According to r2SCAN meta-GGA, a neutral Mo vacancy in V3Mo3Sn2 (space group R32) (32-atom cell, from the pure elements) has a formation energy of 2.6 eV.
According to DFT-LDA, a neutral N-on-C antisite (N_C) in Cs2LiCoC6N6 (space group No. 225) (32 atoms per supercell, pure elements as reference) (remark: doubtful: it includes the strain energy of another functional's geometry) has a formation energy of -0.2 eV.
According to MS1, the neutral Cu interstitial (Cu_i) in Ge3Sb2SeTe5 (space group No. 8) (33 atoms per supercell, pure elements as reference) (remark: doubtful: it includes the strain energy of another functional's geometry) has a formation energy of 1.0 eV.
According to HSE06 hybrid DFT, a neutral vanadium-site vacancy (v_V) (site 1 of 2) in ZrV3C4 (space group No. 166) (32 atoms per supercell, pure elements as reference) (remark: doubtful: it includes the strain energy of another functional's geometry) has a formation energy of 6.3 eV.
At the HSE06 hybrid DFT level, a neutral N-site vacancy (V_N) (next to 3 Mo and 3 Nb) in ZrNb2MoN4 (space group No. 156) (32 atoms per supercell, pure elements as reference) (remark: doubtful: it includes the strain energy of another functional's geometry) shows a formation energy of 1.2 eV.
According to DFT (PBEsol), a neutral P vacancy in BaFeP (space group P4/nmm) (24-atom cell, from the pure elements) has a formation energy of 5.1 eV.
At the r2SCAN meta-GGA level, a neutral Pd-site vacancy (V_Pd) (4-fold site) in Y2Pd3RhGe4 (space group No. 115) (40 atoms per supercell, pure elements as reference) shows a formation energy of 1.9 eV.
At the DFT (PBEsol) level, a neutral Sr vacancy in Sr2Zn4GaSn3 (space group P-4m2) (30-atom cell, from the pure elements) shows a formation energy of 3.0 eV.
At the DFT (PBEsol) level, a neutral Pd-site vacancy (V_Pd) (12-fold site) in Pd3Ge (space group No. 140) (Ge-rich limit, 32-atom supercell) shows a formation energy of 0.9 eV.
According to HSE06 hybrid DFT, a neutral Pt vacancy (site 4 of 4) in Sc2Pt9Zn (space group P4/mmm) (24-atom cell, from the pure elements) (remark: doubtful: it includes the strain energy of another functional's geometry) has a formation energy of 1.7 eV.
According to rVV10, a neutral I-on-Cl antisite (I_Cl) in Y2H2ClI3 (space group No. 156) (32 atoms per supercell, pure elements as reference) has a formation energy of 1.0 eV.
According to MACE-MPA-0 (machine-learned potential), the neutral H interstitial (H_i) in Ba4Ga (space group No. 87) (Ga-rich limit, 25-atom supercell) has a formation energy of -0.7 eV.
At the SevenNet-0 (machine-learned potential) level, a neutral Br-site vacancy (V_Br) in Ag3BrI2 (space group No. 8) (30 atoms per supercell, pure elements as reference) shows a formation energy of 2.5 eV.
At the optPBE-vdW level, a neutral Zr interstitial in ScZr4N (space group P-1) (36-atom cell, from the pure elements) (remark: doubtful: it includes the strain energy of another functional's geometry) shows a formation energy of 2.7 eV.
According to DFT (PBEsol), a neutral Ca vacancy in CaY2HfP4 (space group P2/m) (32-atom cell, from the pure elements) has a formation energy of 5.2 eV.
At the HSE06 hybrid DFT level, a neutral Br-site vacancy (V_Br) in hexagonal LaBr3 (Br-rich limit, 24-atom supercell) (remark: doubtful: it includes the strain energy of another functional's geometry) shows a formation energy of 3.6 eV.